Calculated properties

At the r²SCAN level, a film with its surfaces parallel to the (001) planes of LaIrGe (~10 Å thick, indexed on the ordered crystal's axes, outermost La replaced by Y) shows a vacuum work function of 3.90 eV.

According to GGA-PBEsol, the (100) surface of Sc₂Zn₂Al in P4/mbm, no. 127 (thickness t = 13.4 Å) has a vacuum work function of 3.34 eV.

At the DFT-LDA level, the (100) surface of Ba₂SrAg in Pnma, no. 62 (thickness t = 8.5 Å) shows a vacuum work function of 2.45 eV.

At the r2SCAN+SOC level, the (10-10) surface of Mg₃RhPt₂ in P-3m1, no. 164 (thickness t = 11.4 Å) shows a vacuum work function of 4.08 eV.

At the GGA-PBEsol level, a film with its surfaces parallel to the (110) planes of PdNi₄ (~9 Å slab cut parallel to the {100} planes of the cubic parent structure) shows a vacuum work function of 5.06 eV.

At the BEEF-vdW level, the (100) surface of NbCuAl in I4mm, no. 107 (thickness t = 5.7 Å) shows a vacuum work function of 4.15 eV.

According to GGA-PBEsol, the (001) surface of Ni₂SeTe₂ in P-1, no. 2 (thickness t = 9.9 Å) has a vacuum work function of 4.63 eV.

According to optB86b-vdW, the (110) surface of Cr8Ru in I4/mmm (18.1 Å film) has a vacuum work function of 5.10 eV.